DFT results

Calculations on cubic AuCu4In (space group F-43m) with r2SCAN meta-GGA yield a ρ(300 K) of 10 μΩ·cm. Calculations on rhombohedral HfSn2Se6 (space group R-3) with vdW-DF-cx yield an atomic volume of 26 Å3/atom. With DFT (PBEsol), we obtain for tetragonal Pb3MgSe4 (space group P4/mmm) a polycrystalline shear modulus in the Voigt-Reuss-Hill approximation of 29.36 GPa, a Young's modulus (Voigt–Reuss–Hill average) of 74.57 GPa, an elastic stiffness coefficient c11 of 92.20 GPa, an elastic stiffness coefficient c12 of 54.34 GPa, an elastic stiffness coefficient c13 of 14.97 GPa and an elastic stiffness coefficient c33 of 133.2 GPa. With MACE-MPA-0 (machine-learned potential), we obtain for monoclinic Ba2LiAgP2 (space group C2/m) a bulk modulus B0 of 47 GPa.